Simulation summary

1. tetragonal MgNb2Si2 in P4/mbm, No. 127: DFT-PBEsol mean atomic volume 15.8 Å^3/atom
2. NaAl(CO3)2 in R-3: DFT-r2SCAN E_form -2.09 eV per atom
3. monoclinic Y6Se5 in C2/m, No. 12, wavelength: 633, thickness: 10: DFT-PBEsol CIELAB chroma 17, planar-surface α_s 40 %, T_vis (daylight, 10 nm thick film) 49 %, width of the photon-energy range with indefinite permittivity 0.00 eV, polarised reflectance contrast ΔR at 633 nm 4 points, average 400–700 nm optical absorption per particle volume for a small spherical nanoparticle in water 39.7 μm² per μm³
4. Ir2HgTe in P-6m2, element: Te: PBEsol, harmonic lowest zone-centre optic phonon wavenumber calculated with PBEsol (negative when imaginary) 103 1/cm, highest zone-centre vibrational frequency in PBEsol neglecting LO–TO splitting 168 1/cm, minimum phonon wavenumber over wave vectors that double the unit cell (DFT-PBEsol, negative when imaginary) 36 1/cm, most negative imaginary-mode wavenumber calculated with the PBEsol functional (0 if none) 0 1/cm, maximum lattice vibrational frequency at the PBEsol level 200 1/cm, centroid of the PBEsol phonon density of states 118 1/cm
5. Li2GeS3 in C2/m: DFT-r2SCAN E_form -0.91 eV per atom
6. Li5Nd9Ti16O48 in Pm: DFT-r2SCAN mean atomic volume 11.6 Å^3/atom
7. cubic LiIrGa2 in Fm-3m, No. 225: DFT-PBEsol Allen–Dynes logarithmic average frequency 9.3 meV, clean-limit London penetration depth 36 nm, superconducting coherence length in the clean limit 171 nm, Fermi-surface variation of the superconducting energy gap Δ 35 %, λ⟨ω²⟩ 165 meV²
8. rhombohedral MgAl2S4 in R-3m, No. 166: r2SCAN+rVV10 electron effective mass for density of states calculations 1.50 m0, minimum directional electron effective mass 0.36 m0, m*_e along the heaviest axis 1.71 m0, energy separation to the next conduction band at the CBM 0.12 eV, density of states effective mass of holes m_dh 5.30 m0, m_h* along the lightest direction 1.57 m0
9. orthorhombic KTi3O5N in Cmcm, No. 63: r2SCAN+rVV10 calculated direct band gap 2.46 eV
10. trigonal SrPb2Sb2 in P-3m1, No. 164: DFT-r2SCAN magnetic moment 0.00 μB/atom
11. tetragonal CaLuON in P4/mmm, No. 123: a calculation of effective masses (r2SCAN on HSE06's structure, without spin-orbit coupling) average effective mass of holes 0.36 m0, electron effective mass for density of states calculations 0.38 m0, minimum directional electron effective mass 0.19 m0, m*_e along the heaviest axis 1.42 m0, energy separation to the next conduction band at the CBM 2.38 eV, density of states effective mass of holes m_dh 0.90 m0
12. orthorhombic MgSnN2: DFT-r2SCAN E_form -0.50 eV per atom
13. TaH in Cccm: DFT-r2SCAN maximum phonon frequency ω_max at the Gamma point (no NAC) 1515 1/cm, min. optical phonon freq. 117 1/cm, frequency of H vibrating in phase with its periodic images 1351 1/cm
14. tetragonal Li2BiSb in P4/mmm, No. 123: DFT-r2SCAN E_form -0.43 eV per atom
15. inverse perovskite Sc3AlN: PBEsol, at 300 K with vibrations PBEsol volume at 300 K including vibrational effects 16.87 Å^3/atom
16. hexagonal Y2ReOs3 in P63/mmc, No. 194: isotropic Eliashberg theory in PBEsol superconducting critical temperature T_c from the isotropic Eliashberg equations 11.4 K
17. rhombohedral RbYSe2 in R-3m, No. 166: DFT-r2SCAN electronic contribution to the dielectric constant 4.93
18. tetragonal Li2NiSi in P4/nmm, No. 129: DFT-r2SCAN calculated band gap 0.00 eV
19. triclinic TcAsS in P-1, No. 2: DFT-r2SCAN E_form -0.34 eV per atom
20. Na2Al2O(BO3)2 in P312: DFT-r2SCAN E_form -2.77 eV per atom
21. ZrCuSiAs-type LaZnAsO in P4/nmm, No. 129: DFT-r2SCAN density 6.43 g cm⁻³, decomposition energy ΔE_d (compound minus competing phases) -130 meV atom⁻¹, cohesive energy of the solid 4.86 eV per atom
22. rhombohedral W2Te3O15 in R-3c, No. 167, element: Te: r2SCAN, harmonic r2SCAN rms vibrational amplitude of Te per Cartesian direction at 298 K 0.05 angstrom
23. rhombohedral CsZr2(PO4)3 in R-3c, No. 167: DD-r2SCANH with spin-orbit coupling offset of the lowest direct gap above the band gap computed with DD-r²SCANH 0.00 eV
24. cubic NaMgCoH6 in F-43m, No. 216: DFT-r2SCAN hydrostatic charge constant (d_h) 0.0 pC/N, highest piezoelectric charge constant in shear 1.0 pC/N, maximum thickness-shear mode (TSM) coupling k² 0.0 %